Crystal & Symmetry & Case & Functional & Remark & Electron band mass [m₀] \\
\hline
orthorhombic GeO$_{2}$ & Pbca, No. 61 & - & r²SCAN & - & 0.26 \\
tetragonal vanadium niobium oxide (VNbO$_{5}$) & P4/nmm, No. 129 & +1.5% uniaxial strain along [100], other dimensions held & optB88-vdW & doubtful & 1.47 \\
monoclinic HfZrS$_{3}$Se & Cm, No. 8 & - & rev-vdW-DF2 & doubtful & 0.56 \\
trigonal CsGeO$_{6}$Cl & P312, No. 149 & -1.6% uniaxial strain along [11-20] & r²SCAN & - & 0.76 \\